Simulation summary

| Formula | System | Method | Remark | Average phonon-defect relaxation rate 1/τ at 2 THz, mass mismatch only [ns⁻¹] | Average phonon-defect relaxation rate 1/τ at 3 THz, mass mismatch only [ns⁻¹] | Average phonon-defect relaxation rate 1/τ at 4 THz, mass mismatch only [ns⁻¹] | Average phonon-defect relaxation rate 1/τ at 6 THz, mass mismatch only [ns⁻¹] | Average phonon-defect relaxation rate 1/τ at 8 THz, mass mismatch only [ns⁻¹] | Average phonon-defect relaxation rate 1/τ at 12 THz, mass mismatch only [ns⁻¹] |
|---|---|---|---|---|---|---|---|---|---|
| 4H-SiC | Nb_C, 4H polytype, quasi-cubic (k) C site, charge +1, Nb relaxed off the site, no free-carrier scattering, 1e20 defects/cm³ | PBEsol (partly with r2SCAN force constants) + T-matrix and Boltzmann transport | the same calculation in r2SCAN missed its lab check on dopants that give free carriers; from a small supercell, whose images affect the defect strongly | 0.85 | 6.2 | 38 | 310 | 78 | 72 |